Crystal & System & Method & Remark & Result \\
\hline
reconstructed OH-terminated amorphous InGaZnO$_4$ surface with 5.2 HF/nm² added & recoil ejection of F from the surface, T = 0 K, cell area A = 1.16 nm², E$_{recoil}$ = 6.383 eV, outward and ⊥ surface, F bound to 1 surface Zn, height −0.69 Å relative to the topmost atom, single trajectory & r2SCAN molecular dynamics & the fragment may still share charge with the slab where its flight was stopped; a learned potential made the glass & magnetization integrated over the atomic spheres of the F at 6.78 fs 0.00 Bohr magnetons; magnetization integrated over the atomic spheres of the F at 13.95 fs 0.00 Bohr magnetons; magnetization integrated over the atomic spheres of the F at 20.32 fs 0.00 Bohr magnetons; magnetization integrated over the atomic spheres of the F at 28.45 fs 0.00 Bohr magnetons; magnetization integrated over the atomic spheres of the F at 37.25 fs 0.00 Bohr magnetons; magnetization integrated over the atomic spheres of the F at 46.25 fs 0.21 Bohr magnetons \\
Si(110):H (1 H per top Si) + 0.8 HF/nm² & recoil ejection of F from the surface, outermost F atom with 1 F-Si bond to the surface, 7.243 eV recoil along the outward surface normal, 1.25 nm² cell, 0 K, single trajectory & r2SCAN molecular dynamics & - & magnetization integrated over the atomic spheres of the F at 6.53 fs 0.00 Bohr magnetons; magnetization integrated over the atomic spheres of the F at 14.21 fs 0.00 Bohr magnetons; magnetization integrated over the atomic spheres of the F at 23.13 fs 0.00 Bohr magnetons; magnetization integrated over the atomic spheres of the F at 33.63 fs 0.41 Bohr magnetons; magnetization integrated over the atomic spheres of the F at 45.63 fs 0.49 Bohr magnetons; magnetization integrated over the atomic spheres of the F at 60.63 fs 0.54 Bohr magnetons \\